First-principles data

When the gas-phase dissociation MnCp(CO)(PF3)⁺ → MnCp(CO)⁺ + PF3 is calculated with ωB97M-V//ωB97X-D3(BJ) (remark: not checked against measurements; a ground state's spin is unsure), the 0 K dissociation energy is 0.36 eV.
We ran r2SCAN with semicore states on an In atom (bonded to 6 O at 2.10 to 2.37 Å) in non-crystalline In–Ga–Zn oxide with [In]:[Ga]:[Zn] = 10:1:1 (sample 6, generated by quenching, no defect introduced) (remark: such values missed their lab check, which had only other elements; a learned potential made the glass) and found that its C_Q(¹¹⁵In) is -200 MHz.